Sr2PtZnN (space group P4/mmm) by DFT-r2SCAN => volume 22.6 Å³/atom